DFT results

1. rearranged form of amorphous SiO2 with free OH, then modified (added HF: 5.5 per nm²), recoil ejection of H from the surface, kick along the outward normal to the H atom and not to its ligands, which has 1 H-F bond to the surface or its ligands and lies 2.42 Å below the highest atom, 1.45 nm² cell at 0 K: r²SCAN molecular dynamics (remark: not checked against measurements; a learned potential made the glass) estimated kinetic energy remaining in the outward motion of H once free of the surface, given a recoil of 6.378 eV 0.16 eV, estimated kinetic energy remaining in the outward motion of H once free of the surface, given a recoil of 8.752 eV 2.61 eV
2. the aqueous cleavage of the Y-O bond of Y(OH)F(H2O)-OY(OH)2(H2O) (a cluster model of Y2O3) by HF2⁻, 3 further explicit waters, etchant at 1 mol/L, a path on which the metal first binds the new group: r²SCAN-D4/SMD//B3LYP-D4 (remark: this method missed its lab check; the metal has fewer neighbors than in many solids, so may react far more easily than its film; the metal may hold too few waters; ωB97M-V's barriers on metals are below measured ones; forms with a further bridge, which can be much lower, were left out) largest free energy barrier at 25 °C measured from the reactants or any preceding minimum 47.0 kJ/mol, base-10 logarithm of the per-bond Eyring rate in s⁻¹ at 25 °C and an etchant concentration of 1 mol L⁻¹ 4.6
3. oxygen vacancy near the HfO2/GaN(0001) interface, 1.5 Å into the amorphous HfO2 from interface 2, the N face, (000-1), of GaN against HfO2, total charge +1, reaction: H in the O vacancy → the vacancy + H on a nearby anion: DFT-r2SCAN (remark: one path at one site in one model; not checked against measurements) barrier for the forward reaction 1.95 eV, back-reaction barrier, Eb,rev 0.34 eV, ΔE = E_final − E_initial 1.61 eV
4. AlN(10-10), with one NH2 on each top Al and one H on each top N, band of the symmetric N-H stretch of NH2 bonded to Al and Hf (one mode per cell) at the reacting site before the step N-H* + N-Hf(NH2)3* → (N)2Hf(NH2)2* + NH3 (earlier: HfCl4 binds at N-H and loses Cl as HCl, then NH3 replaces the grafted group's Cl with NH2, releasing HCl (three times)), 0.9 nm² cell: rev-vdW-DF2 ν̃_harm 3320 cm^-1
5. low-density a-InGaZnO4 (ρ = 4.75 g/cm³), In atom (bonded to 6 O; 3.16 Å from the defect) at an O vacancy (charge +2; the missing O was bonded to 2 In and 1 Ga; nearest metals Ga at 2.1 Å, In at 2.3 Å, In at 3.2 Å, In at 3.2 Å and Zn at 4.0 Å): LAK on r²SCAN geometries (remark: such values missed their lab check, which had only other elements; a learned potential made the glass; includes a lasting rearrangement of the glass) ¹¹⁵In nuclear quadrupole coupling constant (C_Q) -280 MHz
6. the gas-phase abstraction Ru(EtCp)(dmpd) + F → Ru(cyclo[C(CHCH3)CHCHCHCH])(dmpd) + HF, dmpd: 2,4-dimethylpentadienyl: ωB97X-D3(BJ) Hirshfeld atomic charge of ruthenium in product 1 0.34 e, F-H distance (new bond, second product) 0.93 angstrom, Mayer bond order of the second product's new fluorine–hydrogen bond 0.97, Hirshfeld partial charge q(F) in the second product -0.22 e
7. [Cu(CN)2(H2O)]⁻ anion in water, T-shaped, singlet, ligand bound by 2 C; ligand, in any protonation state: cyanide: B3LYP-D4/C-PCM with no outer waters d(O–H) of the most positively charged hydrogen 0.970 angstrom, zero point energy EZP 99.2 kJ/mol, coordination number of the Cu center 3
8. interstitial Cl in amorphous In-Ga oxide (In:Ga = 3:1), at a site where it rests at charge -1 as a chloride ion, with Cl bonded to In at 2.56 Å, In at 2.60 Å, Fermi level at the conduction band minimum, against ½Cl2: DFT-r2SCAN (remark: a learned potential made the glass; not checked against measurements; one site in one model) charged-state formation energy (q = -1) -0.22 eV
9. freestanding (001)-oriented monoclinic HfO2 (P21/c) thin film with a thickness of 6 cation layers, 2×1 cell, bare, doped with 1 N for O and 1 F for O per 53 Å² cell, dopants in the outermost cation layer: one-shot HSE06 on r²SCAN+rVV10 orbitals and geometries (remark: the same calculation in r2SCAN+rVV10 missed its lab check) seg. energy w.r.t. film centre (negative = favourable) -0.965 eV per N
10. Ir in #225, decohesion at a (111) layer of cadmium atoms substituting for iridium, Cd in the uncleaved crystal, Cd areal density 3.91 nm⁻², i.e. 1 per 4 primitive 2D cells, uncharged cell, interlayer spacing 2.22 Å at the cut: DFT-r2SCAN Bader charge on Cd 0.68 e, shortest Cd-Ir interatomic distance 2.718 angstrom, dilation normal to the plane of the sheet 0.10 angstrom
11. zinc-blende ZnS in F-43m, Hf on Zn's site: DFT-r2SCAN shortest Hf–S bond length, q = 0 2.46 angstrom, Δr(Hf) from the lattice site, q = 0 0.02 angstrom
12. slab model of the orthorhombic Pca21 Hf0.5Zr0.5O2 (101) surface (free-standing, 8 cation layers), polarization along the c axis, alternating Hf/Zr layers, coverage of 3 NH3 per 37 Å² on each surface: PBEsol on r²SCAN+rVV10 geometries (remark: not checked against measurements; it may have no barrier to the lower form; some molecules are loosely bound and turn easily; sensitive to the arrangement of H; only metastable) vacuum level (VL) offset of the +P face with respect to the −P face -0.95 eV
13. diamond (C), Mo_C, charge -1, spin 1/2, about D2d symmetry, nucleus: Mo with 12 C at 1.86 to 2.59 Å, part of the defect and with the most spin: r²SCAN on HSE06 geometries (remark: transition-metal guests' couplings missed their lab check; the orbital term is left out, and may be large) a_iso for molybdenum-95 37.3 MHz, molybdenum-95 axial hyperfine coupling b (A∥ = a + 2b) -19.9 MHz
14. 3C-SiC:O (F-43m, [O] = 3.0×10²¹ cm⁻³, 6.25% of Si sites), neutral dopant superlattice, r2SCAN cell parameters of the undoped host, mm2 (C2v) symmetry at the dopant, SOC excluded: DFT-r2SCAN (remark: not checked against measurements) M_tot per dopant 2 Bohr magnetons, on-site magnetic moment of oxygen 0.13 Bohr magnetons, spin magnetic moment on the atoms coordinating O 0.80 Bohr magnetons
15. Ta in #229, randomly distributed Ge_Ta substitutional defects, c = 3.0/100 per lattice site: DFT-PBEsol ρ 16.9 g/cm^3, volumetric strain with respect to the ideal crystal with an equal number of sites (error bar of at least 0.5 percentage points) -0.4 %
16. SiC in #186, (10-14) face, 4H polytype, 16.5 Å slab, relaxed in the 1×1 cell, cut between atomic planes 0.16 Å apart, with Si outermost on one side and C on the other, on the side cut with C outermost, for the outermost C atom: DFT-r2SCAN (remark: may depend on the slab's thickness) z − z_bulk (z along the outward surface normal) -0.43 angstrom, in-plane displacement from the bulk position 0.81 angstrom, Bader charge -1.45 e, nearest-neighbor C-C distance 1.384 angstrom, atomic magnetic moment 0.00 Bohr magnetons
17. Ge-I, S_Ge–Si_Ge, at the measured lattice, charge +1, spin 1/2, about Cs symmetry, nucleus: Ge with 4 Ge at 2.44 to 2.45 Å, 6.09 Å from the atom with the most spin, mean of 2 alike: DFT-HSE06 (remark: the isotropic part lacks core polarization) germanium-73 hyperfine tensor eigenvalue closest to zero -10.4 MHz, ⁷³Ge A-tensor principal component (second largest in magnitude) -10.6 MHz, largest-magnitude principal value of the ⁷³Ge hyperfine tensor -13.9 MHz
18. β-Si3N4(0001) (NH2: 6.0/nm², NH: 6.0/nm²), reaction N-Si(NCO)3* + NH3 → N-Si(NCO)2(NH2)* + HNCO (co-reactant's ligand exchange; following N-H* + Si(NCO)4 → N-Si(NCO)3* + HNCO; the grafted Si is bonded to one NH of the surface), calculated in a cell of 1.50 square nanometers: r²SCAN+rVV10 (remark: other bonds change too) ΔE_ZPE of reaction, separated products minus separated reactants -0.01 eV
19. MgO in #225, Al_Mg–Vac_Mg, charge 0, spin 1/2, about Cs symmetry, nucleus: O with 6 Mg at 2.08 to 2.14 Å, 2.94 Å from the atom with the most spin, mean of 2 alike: r²SCAN on HSE06 geometries (remark: HSE06, which gave the structure, may spread the hole too far; its structure isn't quite that of the measured centre) ¹⁷O quadrupolar coupling constant CQ -0.59 MHz, spin density integrated over the atom's Voronoi cell 0.030 electrons
20. amorphous gallium zinc oxide with an atomic Ga:Zn ratio of 2:1, Zn atom (bonded to 4 O; 2.96 Å from the defect) at interstitial H (charge -1; as H on metal; nearest metals Ga at 1.6 Å, Ga at 2.7 Å, Zn at 2.8 Å, Zn at 3.0 Å and Ga at 3.0 Å): HSE06 on r²SCAN geometries (remark: such values missed their lab check; a learned potential made the glass; usually not the lowest form at this charge; includes a lasting rearrangement of the glass) ⁶⁷Zn NQCC (C_Q) 27.5 MHz
21. aqueous Sn-O scission with HF2⁻ as the etching species (Sn(OH)3-OSn(OH)3 cluster for SnO2), 1 M etchant, 6 more waters treated explicitly, bond from the metal to the incoming group forms first: ωB97M-V/SMD//B3LYP-D4 (remark: this method missed its lab check; the metal has fewer neighbors than in many solids, so may react far more easily than its film; the metal may hold too few waters; ωB97M-V's barriers on metals are below measured ones; forms with a further bridge, which can be much lower, were left out) gas-phase electronic energy component of the Gibbs free energy of activation at 25 °C 114.1 kJ/mol, implicit solvation contribution to the free energy barrier at 25 °C -47.3 kJ/mol, zero-point vibrational energy (ZPVE) contribution to the Gibbs energy of activation at 25 °C -9.0 kJ/mol, thermal correction to ΔH‡ at 25 °C (ZPE not included) -2.1 kJ/mol, -TΔS term in the Gibbs free energy barrier at 25 °C 4.4 kJ/mol
22. amorphous In-Ga-Zn oxide (In:Ga:Zn = 1:2:1), O atom (bonded to 3 Ga and 1 Zn; to 2 Ga and 1 Zn without the defect; 3.84 Å from the defect) at interstitial H (charge +1; as a hydroxyl; nearest metals Ga at 2.5 Å, Ga at 2.5 Å, Zn at 2.9 Å, In at 3.0 Å and In at 3.9 Å): LAK on r²SCAN geometries (remark: such values missed their lab check; a learned potential made the glass) C_Q(¹⁷O) 5.37 MHz
23. ordered Sc0.125Al0.875N in #8, Cd_Al, atomically ordered alloy, substitution at the 2a Wyckoff site, 4 neighbouring N atoms, average site–N distance 1.91 Å: DFT-r2SCAN number of unpaired electrons in the 0 charge state 1, number of unpaired electrons in the -1 charge state 0.0, on-site magnetic moment of Cd in the 0 charge state, integrated over the PAW sphere 0.04 Bohr magnetons
24. ZrO2(-111) (monoclinic, hydroxylated, bridging OH at 4.5 nm⁻²), C atom (bonded to 2 H and 2 C) of intact adsorbed EtCOOH, at a coverage of 0.75/nm²: r²SCAN ΔSCF on r²SCAN+rVV10 geometries (remark: not checked against measurements; at best metastable, as a reacted form is lower; a bond of the surface opens) core-level C 1s binding-energy shift (relative to C bonded to 2 H and 2 C in gaseous EtCOOH) -1.21 eV, initial-state part of the C 1s shift (relative to C bonded to 2 H and 2 C in gaseous EtCOOH) -0.07 eV, final-state (screening) part of the C 1s shift (relative to C bonded to 2 H and 2 C in gaseous EtCOOH) -1.14 eV